[transition-state theory on rev-vdW-DF2//r2SCAN+rVV10 (no better than guessing on published processes)] bare TiN(100) versus amorphous Si3N4 with 4.3 NH2 and 4.3 NH per nm², initial uptake of bis(ethylcyclopentadienyl)ruthenium after the inhibitor 1,3-dimethylimidazol-2-ylidene (100 Pa; a layer with a one-molecule gap in each cell wherever it stays), precursor at 10 Pa (remark: this method missed its lab check on sticking probabilities; first steps on ideal surfaces, not a film's selectivity; one patch of a glass that a learned potential made; the limits are for a further step that takes 1 s or no time; the slab has a lower form; this approach missed its lab check on selectivity; uptake on Si3N4 is rough; uptake on TiN(100) is rough): lower-bound estimate of the decadic logarithm of the uptake-rate ratio of TiN(100) to Si3N4 at 150 °C = 14.8, upper limit of log10 of the uptake rate on TiN(100) over that on Si3N4 at 150 °C = 18.7